Compound; Symmetry; System; Theory; Shear elastic modulus [GPa]; Young's modulus of elasticity [GPa]
AlKSe2; I4/mcm, no. 140; -; DFT-PBE; 14; 35
half-Heusler ScPtSb; F-43m; -; DFT-r2SCAN; 60; 156
Ni2TaGa; I4/mmm; no spin; DFT-r2SCAN; 36; 102
CsS3U; R-3, no. 148; -; r²SCAN+rVV10; 10; 26
Ca3CuSi5; P-62m, no. 189; -; DFT-r2SCAN; 55; 131
ClCuTe2; P21/c, no. 14; -; r²SCAN+rVV10; 13; 32
Rh4BeZnAl2; I4/mmm; -; DFT-r2SCAN; 115; 293
C2LiNbSc2; P63/mmc, no. 194; -; DFT-r2SCAN; 36; 92
LaMg5P4; P-3m1; -; DFT-r2SCAN; 37; 93
pyrite-type osmium ditelluride; -; no spin; DFT-r2SCAN; 98; 239
dibasic lead sulfate (Pb3O2(SO4)); P21/m, no. 11; -; r²SCAN+rVV10; 18; 48
FeMnPd2; I4/mmm, no. 139; -; DFT-r2SCAN; 57; 152
B2C2Ce; P4/mbm, no. 127; -; DFT-r2SCAN; 121; 288
ZrFeP; Pnma; -; DFT-PBE; 121; 302
Ta5Ti3V16; P-43m, no. 215; -; DFT-r2SCAN; 21; 60
GdKP4Ru4; P4/mmm, no. 123; -; DFT-r2SCAN; 54; 133